Simulation summary

crystal; case; method; remark; log10 of the uptake rate on Mo(110) over that on Si3N4 (250 °C); log10 of the uptake rate on Mo(110) over that on Si3N4 (400 °C)
pristine Mo(110) compared with an amorphous Si3N4 surface carrying 4.3 NH2 and 4.3 NH groups per nm²; "initial uptake of MoCl5 after the inhibitor tris(dimethylamino)(methyl)silane (100 Pa; a full layer wherever it stays), precursor at 10 Pa"; transition-state theory on r2SCAN+rVV10 (no better than guessing on published processes); "this method missed its lab check on sticking probabilities; first steps on ideal surfaces, not a film's selectivity; one patch of a glass that a learned potential made; the slab has a lower form; this approach missed its lab check on selectivity; uptake on Mo(110) may be too high; uptake on Si3N4 may be too high"; 0.0; 0.1